O-deficient site (V_O) with added N close to the a-Al2O3/a-InGaZn4O7 interface, 2.2 Å from interface 1 on the amorphous InGaZn4O7 side by DFT-HSE06 (remark: one site in one model; includes a wider rearrangement of the stack; this method missed its lab check) => +3/+2 trap level above the valence band edge of amorphous InGaZn4O7 1.22 eV, +3/0 trap level above the valence band edge of amorphous InGaZn4O7 1.32 eV, +2/0 trap level above the valence band edge of amorphous InGaZn4O7 1.37 eV
interstitial O atom in the vicinity of the a-HfO2/a-InGaZn4O7 interface, 0.5 Å into the amorphous InGaZn4O7 from interface 1, bonded to 1 Ga + 1 Hf + 1 O at charge 0, bonded to 1 Ga + 1 Hf + 2 Zn at charge -2 by DFT-HSE06 (remark: one site in one model; a metastable level; the glass itself may hold the carrier; this method missed its lab check) => 0/-1 trap level above the valence band edge of amorphous InGaZn4O7 2.21 eV, depth of the (0/-1) defect level below the conduction band edge of amorphous InGaZn4O7 0.27 eV, 0/-1 trap level above the valence band edge of amorphous HfO2 1.91 eV, depth of the (0/-1) defect level below the conduction band edge of amorphous HfO2 3.65 eV, -1/-2 trap level above the valence band edge of amorphous InGaZn4O7 1.71 eV, depth of the (-1/-2) defect level below the conduction band edge of amorphous InGaZn4O7 0.76 eV